Formula	Space group	Case	Functional	Remark	Result
CHC-covered Si-terminated IrSi(011) (cell axes b < a < c)	-	slab area 1.57 × 10⁻¹⁴ cm² per cell	rev-vdW-DF2	the surface itself rearranges; a forced packing, past saturation	Φ at 12.7 adsorbates per nm² 3.29 eV; adsorbate Bader charge, averaged over the adlayer, at 12.7 adsorbates/nm² -0.83 e
fully strained (unrelaxed in-plane) epitaxial Ru layer on Cu(111)	-	overlayer coverage Θ = 1 monolayer	r²SCAN+rVV10	-	work function (WF) 5.68 eV; nearest-neighbour distance between first-layer atoms and substrate Cu atoms 2.62 Å; QTAIM (Bader) charge per atom of the first layer -0.06 e; surface-layer spin moment per atom, magnitude, from Hirshfeld analysis 0.63 μ_B; d-band centre of the outermost atomic layer, referenced to the Fermi energy -1.65 eV
one Ga atom on free-standing graphene with a Stone-Wales defect	-	where it lands, in a periodic sheet of 72 atoms	r²SCAN+rVV10	-	adatom-side work function 3.95 eV
SiF overlayer on NiSi(111) with both Ni and Si exposed	-	slab area 1.16 × 10⁻¹⁴ cm² per cell	rev-vdW-DF2	-	Φ at 8.6 adsorbates per nm² 6.24 eV; adsorbate Bader charge, averaged over the adlayer, at 8.6 adsorbates/nm² 0.09 e; Φ at 10.4 adsorbates per nm² 6.55 eV; adsorbate Bader charge, averaged over the adlayer, at 10.4 adsorbates/nm² 0.10 e; Φ at 13.0 adsorbates per nm² 6.71 eV; adsorbate Bader charge, averaged over the adlayer, at 13.0 adsorbates/nm² 0.08 e
pristine Si–Co–Si trilayer-terminated CoSi2(111)	-	inhibitor layer of (dimethylamino)trimethylsilane (bound by SiMe3(NMe2) → SiC5H14N* + H*), surface cell area 1.10 nm², 0.9 molecules nm⁻²	r²SCAN+rVV10	-	surface work function 4.31 eV
adlayer of SiH on the Si termination of Mo5Si3(110)	-	slab area 1.01 × 10⁻¹⁴ cm² per cell	rev-vdW-DF2	-	Φ at 9.9 adsorbates per nm² 4.23 eV; adsorbate Bader charge, averaged over the adlayer, at 9.9 adsorbates/nm² 0.00 e; Φ at 10.9 adsorbates per nm² 4.39 eV; adsorbate Bader charge, averaged over the adlayer, at 10.9 adsorbates/nm² 0.00 e; Φ at 11.9 adsorbates per nm² 4.54 eV; adsorbate Bader charge, averaged over the adlayer, at 11.9 adsorbates/nm² 0.01 e
WSi2	I4/mmm	freestanding [100]-oriented nanowire, 1.06 nm in diameter,, 21 atoms per unit cell, composition W7Si14	RPBE on rescaled r²SCAN geometries	this method missed its lab check on elements' work functions	WF 4.64 eV
an adlayer of (CH3)3CN on Al-terminated Al3Ta(110)	-	1.86 nm² cell	rev-vdW-DF2	-	Φ at 0.5 adsorbates per nm² 3.79 eV; adsorbate Bader charge, averaged over the adlayer, at 0.5 adsorbates/nm² -1.56 e; Φ at 1.1 adsorbates per nm² 3.60 eV; adsorbate Bader charge, averaged over the adlayer, at 1.1 adsorbates/nm² -1.56 e; Φ at 1.6 adsorbates per nm² 3.44 eV; Φ at 2.2 adsorbates per nm² 3.26 eV